Computed values

PBE+D3(BJ) predicts that an isolated sheet of WSSe in #164 (N = 4 layers) has an energy of cleavage of 0.63 J/m2.